{"formula": "tetragonal SnO", "case": "relaxed from Cmce", "xc": "r2SCAN", "remark": "doubtful: it includes the strain energy of another functional's geometry", "energy per atom referenced to the Cmc21 structure [meV/atom]": -153.0}
{"formula": "BiPd", "sg": "P6₃/mmc", "xc": "revPBE", "remark": "doubtful: it includes the strain energy of another functional's geometry", "energy per atom referenced to the Cmc21 structure [meV/atom]": -20.78}